Simulation summary

formula; space group; system; theory; remark; result
(0001) hexagonal GaRu3 surface; P63/mmc; slab thickness = 4.4 Å; BLYP; -; "density of states within about 0.2 eV of the Fermi level 1.285 states/eV per atom; largest spin moment on one atom 0.002 μB"
Pd2AsP3; P1; -; WC; doubtful: it includes the strain energy of another functional's geometry; energy of mixing from PdAs2 and PdP2 in the C2/c structure 16.33 meV/atom
Na4H3F; P4/mmm; (110) surface, 12.0 Å film; GGA-PBE; -; calculated band gap 3.48 eV
SiS2-type BeI2; -; B atom occupying a Be lattice site, 10% B doping; HSE; -; "calculated widest gap near the Fermi level 2.586 eV; calculated gap between filled and empty levels 1.073 eV; largest spin moment on one atom 0.272 μB"
(10-10) α-Ta2C surface; -; slab thickness = 13.5 Å; GGA-PBEsol; doubtful: it includes the strain energy of another functional's geometry; surface energy 3.92 J/m²
(010) monoclinic VTaO5 surface; P21/m; slab thickness = 3.7 Å; rSCAN; -; electron affinity 5.13 eV
CuAgBr2; R3m; (11-20) surface, 4.1 Å film; PET-OMAD-S (machine-learned potential); -; surface energy 0.10 J/m²
trigonal Ni2CoSi6; P-3m1; -; GGA-PBEsol; -; density of states within about 0.4 eV of the Fermi level 0.196 states/eV per atom
hexagonal ordered Na1.5Li1.5Bi; P-6m2; Sb atom occupying a Bi lattice site (next to 2 Li and 9 Na), sublattice concentration 1/6; DFT-LDA; doubtful: it includes the strain energy of another functional's geometry; substitution energy -0.30 eV
monoclinic Nb2Ta2TiN5; C2/m; -; GGA-PBEsol; -; calculated band gap 0.00 eV
La3ScGe3; P-6m2; (11-20) surface, 4.7 Å film; vdW-DF2; -; density of states within about 0.2 eV of the Fermi level 0.728 states/eV per atom
(100) monoclinic InSc2Y2N5 surface; C2/m; slab thickness = 19.2 Å; r2SCAN+SOC; doubtful: it includes the strain energy of another functional's geometry; surface energy 2.91 J/m²